Simulation summary

Task: estimate the optB88-vdW result for the (11-20) NbSiC2 surface (P3m1) (8.0 Å slab).
Answer: density of electronic states g(E) within roughly 0.2 eV on either side of the Fermi level 0.336 states/eV per atom

Q: What does DFT-PBE give for the (110) fluorite cadmium difluoride surface (3.9 Å slab)?
A: The IP is 7.84 eV.
Measurements on CdF2 (Fm-3m) find an ionisation energy of 11.7 eV (photoemission threshold, Ar-sputtered and annealed surface, UPS).